At the optB88-vdW level, CoCu3 (space group P-6m2) (remark: doubtful: it includes the strain energy of another functional's geometry) shows a formation energy of 0.1 eV/atom. At the DFT (LDA) level, hexagonal MoReP₂Cl₂ (space group P6̄m2, no. 187) shows a formation energy of 0.0 eV/atom. According to r²SCAN+rVV10, tetragonal lanthanum ruthenium aluminum oxide (La₂RuAlO₆) (space group P4/mmm, no. 123) (remark: doubtful: it includes the strain energy of another functional's geometry) has a formation energy of -3.0 eV/atom. At the r²SCAN+rVV10 level, monoclinic Ni-Ga-Sn compound Ni₃Ga₂Sn₂ (space group Cm, no. 8) (remark: doubtful: it includes the strain energy of another functional's geometry) shows a formation energy of -0.2 eV/atom.